Computed values

Compound, Space group, Case, Functional, Remark, Result
zirconium tantalum niobium germanide (Zr₂TaNbGe₂), Immm, -3% isotropic strain within the (001) plane, PBEsol, -, lowest optical phonon at the zone centre (negative if imaginary) 123.0 cm⁻¹
PbHg3Te4, P-43m, -, PBEsol, -, lowest optical phonon at the zone centre (negative if imaginary) 10.44 cm⁻¹
cesium lead thallium chloride (CsPbTlCl₆), P312, -, MACE-MPA-0 (machine-learned potential), -, lowest optical phonon at the zone centre (negative if imaginary) 33.26 cm⁻¹
yttrium gallium hydride (YGaH₆), R3̄m, -1% isotropic strain within the (0001) plane, r2SCAN, -, lowest optical phonon at the zone centre (negative if imaginary) -390.4 cm⁻¹
Cs2HfBr6, P-3m1, -, r2SCAN, -, lowest optical phonon at the zone centre (negative if imaginary) 35.93 cm⁻¹; mean electronic relative permittivity 3.209; long-wavelength refractive index (mean over directions) 1.792; birefringence (extraordinary less ordinary index) -0.028
NbSiP, P4/nmm, "+1.5% shear, axes [001] and [110]", PET-OMAD-S (machine-learned potential), -, lowest optical phonon at the zone centre (negative if imaginary) 142.2 cm⁻¹
barium strontium magnesium oxide (BaSr₂Mg₂O₅), C2/m, -, HSE06, -, lowest optical phonon at the zone centre (negative if imaginary) -156.4 cm⁻¹
In3Al2N3Sb2, R3m, -, PBEsol, -, lowest optical phonon at the zone centre (negative if imaginary) 12.34 cm⁻¹
intermetallic Au₂Cu, I4/mmm, -, MACE-MPA-0 (machine-learned potential), -, lowest optical phonon at the zone centre (negative if imaginary) 64.41 cm⁻¹
Ti2Pt, I4/mmm, -, EAM (force field), -, lowest optical phonon at the zone centre (negative if imaginary) 156.7 cm⁻¹
GaAl₃AsSb₃, Amm2, -, rev-vdW-DF2, -, lowest optical phonon at the zone centre (negative if imaginary) 37.50 cm⁻¹
zinc lead selenide (ZnPb₂Se₃), P3̄m1, -, r2SCAN, -, lowest optical phonon at the zone centre (negative if imaginary) -41.24 cm⁻¹
intermetallic Ni₃In₂Ag, P6/mmm, -, PBEsol, -, lowest optical phonon at the zone centre (negative if imaginary) 19.33 cm⁻¹
ruthenium silicide (Ru₃Si₂), P3̄m1, -, PBEsol, -, lowest optical phonon at the zone centre (negative if imaginary) 111.2 cm⁻¹; resistivity from phonons at 300 K (in the basal plane) 22.09 μΩ cm; resistivity from phonons at 300 K (along c) 30.40 μΩ cm; electron-phonon coupling constant λ 0.841; electrons' mean free path at 300 K 2.696 nm
intermetallic FeRu₃Ga₁₂, Amm2, "+3.6% (001) biaxial strain, out-of-plane dimension fixed", HSE06, -, lowest optical phonon at the zone centre (negative if imaginary) 64.58 cm⁻¹
calcium ruthenium oxide (CaRuO₄), I4₁/a, +1% isotropic strain within the (001) plane, r2SCAN, -, lowest optical phonon at the zone centre (negative if imaginary) 75.78 cm⁻¹
Sc3CuAl2, P4/mmm, -, HSE06, -, lowest optical phonon at the zone centre (negative if imaginary) 99.20 cm⁻¹
zinc gallium aluminum oxide (Zn₂Ga₃AlO₈), R3̄m, +3% isotropic strain within the (0001) plane, PBEsol, -, lowest optical phonon at the zone centre (negative if imaginary) 133.5 cm⁻¹; mean electronic relative permittivity 4.172; long-wavelength refractive index (mean over directions) 2.043; birefringence (extraordinary less ordinary index) -0.052
Rb2ZrClI3Br2, Cm, "+3% uniaxial strain along [001], other dimensions held", r2SCAN, -, lowest optical phonon at the zone centre (negative if imaginary) 14.64 cm⁻¹; mean electronic relative permittivity 3.355; long-wavelength refractive index (mean over directions) 1.832
HgZnSi₂P₄, I4̄, -, r2SCAN, -, lowest optical phonon at the zone centre (negative if imaginary) 69.61 cm⁻¹; mean lattice thermal conductivity at 300 K 9.109 W/(m K); lattice thermal conductivity across the c axis at 300 K 9.429 W/(m K); lattice thermal conductivity along the c axis at 300 K 8.469 W/(m K); mean lattice thermal conductivity at 300 K with a single isotope of each element 9.300 W/(m K)
In₄AlGaP₂As₄, Cm, -1.5% isotropic strain within the (001) plane, PBEsol, -, lowest optical phonon at the zone centre (negative if imaginary) 38.92 cm⁻¹
Mg2Hg2Se3Te, R3m, +1% biaxial strain in the (11-20) plane, PBEsol, -, lowest optical phonon at the zone centre (negative if imaginary) 18.74 cm⁻¹
zinc-blende SiGe, F4̄3m, "+3.6% shear, axes [001] and [110]", Tersoff (force field), -, lowest optical phonon at the zone centre (negative if imaginary) 436.3 cm⁻¹
Sr2Rh3Sn, R-3m, -, PBEsol, -, lowest optical phonon at the zone centre (negative if imaginary) 46.95 cm⁻¹; resistivity from phonons at 300 K (in the basal plane) 40.88 μΩ cm; resistivity from phonons at 300 K (along c) 24.73 μΩ cm; electron-phonon coupling constant λ 0.441; electrons' mean free path at 300 K 5.731 nm
intermetallic MgScCu₂, Fm3̄m, -, PBEsol, -, lowest optical phonon at the zone centre (negative if imaginary) 99.36 cm⁻¹; electron-phonon coupling constant λ 0.374; electrons' mean free path at 300 K 6.680 nm
Na₃TaS₂Se₂, Fmm2, -, PBEsol, -, lowest optical phonon at the zone centre (negative if imaginary) 60.11 cm⁻¹; mean electronic relative permittivity 5.400; long-wavelength refractive index (mean over directions) 2.324
NaGeSb, P6₃mc, +1% isotropic strain within the (0001) plane, PET-OMat-S (machine-learned potential), -, lowest optical phonon at the zone centre (negative if imaginary) 29.52 cm⁻¹
chi-WCo₃, -, -2% isotropic strain within the (0001) plane, HSE06, doubtful, lowest optical phonon at the zone centre (negative if imaginary) 114.5 cm⁻¹
intermetallic TaWAu₈, Cmmm, -, r2SCAN, -, lowest optical phonon at the zone centre (negative if imaginary) 40.97 cm⁻¹
TlAlPAs, P-4m2, -, PET-MAD-S 1.6 (machine-learned potential), -, lowest optical phonon at the zone centre (negative if imaginary) 38.23 cm⁻¹
intermetallic Nb₇Au, P4/mmm, -, r2SCAN, -, lowest optical phonon at the zone centre (negative if imaginary) 93.90 cm⁻¹
lanthanum gold germanide (LaAuGe₂), R3̄m, -, HSE06, -, lowest optical phonon at the zone centre (negative if imaginary) 92.23 cm⁻¹